O at the Mo/α-Al2O3 coincidence phase boundary, (110) plane of Mo against the Al-terminated (0001) plane of α-Al2O3, A = 0.77 nm² per solute, coincidence lattice of 11:4 surface meshes, azimuthal rotation 7.1°, Al2O3 strained by 2.4% and -3.9%
functional: RPBE
remark: not checked against measurements; an idealized interface, with no sites tried inside the Al2O3; the cell's two interfaces act on each other across the thin layer
impurity segregation energy at the preferred site with respect to an interstitial position in bulk Mo (negative = exothermic): -3.76 eV

B solute at the Σ19 (116)/[1-10] symmetrical tilt grain boundary of bcc Mo, one impurity atom per 0.61 nm²
functional: r²SCAN
remark: this method missed its lab check
impurity segregation energy at the preferred site with respect to an interstitial position in bulk Mo (negative = exothermic): -3.41 eV

N at the coincidence interface of Mo(110) with N-terminated WC-type TaN(0001), A = 1.05 nm² per solute, coincidence lattice of 15:14 surface meshes, azimuthal rotation 0.4°, TaN strained by 1.4% and -0.7%
functional: r²SCAN
remark: not checked against measurements; an idealized interface, with no sites tried inside the TaN
impurity segregation energy at the preferred site with respect to an interstitial position in bulk Mo (negative = exothermic): -2.15 eV

interfacial B in the Mo(110)/N-TiN(111) coincidence interface (N-terminated TiN), A = 0.98 nm² per solute, coincidence lattice of 14:13 surface meshes, azimuthal rotation 0.8°, TiN strained by 0.2% and -2.7%
functional: r²SCAN
remark: not checked against measurements; an idealized interface, with no sites tried inside the TiN
impurity segregation energy at the preferred site with respect to an interstitial position in bulk Mo (negative = exothermic): -1.64 eV

interfacial O at coincident Mo(110)/w-AlN(000-1) (N-terminated), A = 0.84 nm² per solute, coincidence lattice of 6:5 surface meshes, azimuthal rotation 19.5°, AlN strained by 1.4% and -0.6%
functional: RPBE
remark: not checked against measurements; an idealized interface, with no sites tried inside the AlN; a lower, rearranged form isn't counted
impurity segregation energy at the preferred site with respect to an interstitial position in bulk Mo (negative = exothermic): -2.04 eV

oxygen segregated at the Mo(110)∥Ru(0001) coincidence interface, one impurity atom per 1.05 nm², near-coincidence match of 15:16 surface cells, in-plane rotation 24.7°, misfit accommodated by straining the ruthenium 3% and 0.9%
functional: RPBE
remark: not checked against measurements; an idealized interface, with no sites tried inside the Ru
impurity segregation energy at the preferred site with respect to an interstitial position in bulk Mo (negative = exothermic): -0.97 eV

O impurity at the Mo(110)/bcc-Ta(110) coincidence-site-lattice interface, substituting on the most open Mo site, one solute atom per 0.63 nm², matched at 9:8 surface cells, rotated by 19.5°, Ta strained by 1.1% and 1.1%
functional: r²SCAN
remark: not checked against measurements; an idealized interface, with no sites tried inside the Ta; an atom of the conductor has entered the other material; the solute relaxes over 1 Å off that site
E_seg relative to an interstitial site in bulk Mo (negative if bound): -2.02 eV

B at the coincidence interface of Mo(110) with β-Si3N4(0001), most stable interstitial site, one solute atom per 1.05 nm², matched at 15:2 surface cells, rotated by 19.5°, Si3N4 strained by 3.6% and 1.5%
functional: r²SCAN
remark: not checked against measurements; an idealized interface, with no sites tried inside the Si3N4
E_seg relative to an interstitial site in bulk Mo (negative if bound): -1.54 eV